ordered Hf0.5Zr0.5O2 (space group #7), point defect C_O, polar orthorhombic phase, Hf and Zr in alternate (001) planes, charge +3, spin 1/2, on the O site with 2 Hf and 2 Zr at a mean 2.19 Å, about C1 symmetry, nucleus: Hf with 7 O at 2.04 to 2.27 Å, 4.8 Å from the atom with the most spin; HSE06 hybrid DFT (remark: the isotropic part lacks core polarization); isotropic ¹⁷⁷Hf hyperfine coupling a: 11.9 MHz; axial ¹⁷⁷Hf hyperfine coupling b (A∥ = a + 2b): 0.53 MHz
adsorbate-free monoclinic HfO2(-111), reaction MoCl5 → MoCl4* + Cl* (dissociative adsorption), slab model with a 1.31 nm² lateral cell; HSE06-D3(BJ)//r2SCAN+rVV10 (remark: not checked against measurements); adsorption energy before reaction (negative if bound): -3.81 eV; reaction energy (from the separated reactants to the product): -4.12 eV
CH2CHCHCH2(a) → CH2CHCCH2(a) + H(a) on the Rh(211) facet; harmonic transition-state theory on RPBE//rev-vdW-DF2; log10 of the forward rate constant in s⁻¹ (200 °C): 1.6; log10 of the forward rate constant in s⁻¹ (300 °C): 3.5; log10 of the forward rate constant in s⁻¹ (400 °C): 4.9; log10 of the backward rate constant in s⁻¹ (300 °C, per site at unit coverages): 10.5; log10 of the reaction probability per collision from the gas (300 °C): -0.1
adsorbate-free W(110), surface W atom (bonded to 10 W, and to 3 C of the adsorbate; 0.1 Å above the adsorbate-free surface's top heavy atom) beside reacted hexafluorobutadiene (split into 3 × F (on W) and C4F3 (on W)), coverage 0.88 × 10¹⁴ cm⁻²; r2SCAN on r2SCAN+rVV10 geometries (remark: other products may be lower); Bader charge of W (ground state): 0.38 e; Bader charge of W (with the core hole, counting its charge): -0.20 e